Calculated properties

| compound | symmetry | case | theory | remark | net spin on all the Al atoms [electrons] | net spin on all the F atoms [electrons] | net spin on all the H atoms [electrons] | net spin on all the O atoms [electrons] |
|---|---|---|---|---|---|---|---|---|
| α-Al2O3 | R-3c | F on O's site next to interstitial H, charge +1, spin 1/2, about C1 symmetry | r2SCAN on HSE06 geometries | this charge is never the stable one | 0.01 | 0.03 | 0.66 | 0.30 |